Calculated properties

We ran HSE06 hybrid DFT on Hg on Ga's site in wurtzite GaN (space group P63mc) (charge 0, spin 1/2, about Cs symmetry, nucleus: Ga with 4 N at 1.93 to 1.94 Å, 1.94 Å from the atom with the most spin, mean of 2 alike) and found that its nuclear quadrupole coupling constant (NQCC) of gallium-69 is 11.6 MHz, its electric field gradient asymmetry parameter is 0.30, its local spin population from Voronoi analysis is -0.005 electrons, its site-projected net spin of s character (PAW sphere) is -0.005 electrons, its p-projected spin magnetization within the atom's PAW sphere is -0.009 electrons and its d-projected spin magnetization within the atom's PAW sphere is 0.008 electrons.